First-principles data

trigonal CaMg2As2 [P-3m1], +1.6% equibiaxial strain in (0001)
functional: PBEsol
E(ε) − E(0): 4.370 meV per atom
mean biaxial stress (tension positive): 1.888 GPa

monoclinic Nb2Se3 [P21/m], uniaxial ε_[100] = +2.4%, ε_⊥ = 0
functional: PET-OMAD-S (machine-learned potential)
E(ε) − E(0): 4.128 meV per atom
uniaxial stress (+ tensile, − compressive): 2.661 GPa

AlBAs2 [R3m], +3% uniaxial strain along [0001]
functional: r²SCAN
E(ε) − E(0): 10.85 meV per atom
uniaxial stress (+ tensile, − compressive): 6.279 GPa

tetragonal YSc2N3 [P4/mmm], +1.5% equibiaxial strain in (100)
functional: LDA
E(ε) − E(0): 7.178 meV per atom
mean biaxial stress (tension positive): 6.563 GPa

Cu4O3 [I41/amd], -4.5% biaxial strain in the (001) plane
functional: PET-OMat-S (machine-learned potential)
E(ε) − E(0): 16.67 meV per atom
mean biaxial stress (tension positive): -5.033 GPa

orthorhombic InGa2Al2Sb5 [Imm2], -1% equibiaxial strain in (100)
functional: PBE+D3(BJ)
E(ε) − E(0): 1.877 meV per atom
mean biaxial stress (tension positive): -1.058 GPa

AlSb (aluminum antimonide), uniaxial strain ∥ [110]: -1.6%
functional: PET-MAD-S 1.6 (machine-learned potential)
E(ε) − E(0): 1.674 meV per atom
uniaxial stress (+ tensile, − compressive): -1.145 GPa

beta-tridymite silica, +2.4% equibiaxial strain in (0001), other strain components zero
functional: non-SCC DFTB (tight binding)
E(ε) − E(0): 21.19 meV per atom
mean biaxial stress (tension positive): 8.326 GPa